Calculations on As4 Hg1 In4 Se1 (R3m) with vdW-DF-C09 (remark: doubtful: it includes the strain energy of another functional's geometry) yield an enthalpy of formation of -0.21 eV/atom.
Calculations on Al1 La2 N5 Sc2 (R3m) with DFT-HSE06 yield an enthalpy of formation of -1.34 eV/atom.
Calculations on Ba1 F1 Mg1 O4 P1 (C2/c) with TM yield an enthalpy of formation of -3.03 eV/atom.
With DFT (LDA), we obtain for Ca3GeF2 (Cmcm) an enthalpy of formation of -2.35 eV/atom.
With SevenNet-0 (machine-learned potential), we obtain for Ca1 Cl5 Pd1 (C2/c) an enthalpy of formation of -1.33 eV/atom.
With PET-MAD-S 1.6 (machine-learned potential), we obtain for SrCuIn2Ge (I4mm) an enthalpy of formation of -0.44 eV/atom.
With SCAN, we obtain for Au2 La1 Nb1 Ta1 (I-4m2) (remark: doubtful: it includes the strain energy of another functional's geometry) an enthalpy of formation of -0.30 eV/atom.
With DFT (LDA), we obtain for Mg4 S1 Se1 Te2 (R3m) (remark: doubtful: it includes the strain energy of another functional's geometry) an enthalpy of formation of -1.06 eV/atom.